DFT results

* ZrNb2MoS8 (#156), neutral molybdenum antisite on the niobium site (Mo_Nb) (site 2 of 2), 36-atom supercell, referenced to the pure elements: DFT-r2SCAN (remark: doubtful: it includes the strain energy of another functional's geometry) defect formation enthalpy ΔH_f 0.94 eV
* Ti2GaGe3, (010) surface slab, film thickness ~11 Å, plane indexed on the ordered lattice, Nb replacing the outermost Ti atoms: DFT-HSE06 WF 4.54 eV
* Co2MoSi3 (R3m), Sb substituting for Si (site 1 of 3), 1 in 12: DFT (LDA) theoretical energy gap between occupied and unoccupied states 0.000 eV
* (010) TiSi surface (#63), 14.0 Å thick: DFT-r2SCAN average nearest-neighbor distance 2.513 Å, film thickness t from the outermost nuclear positions 11.66 Å, shortest interatomic distance 2.387 Å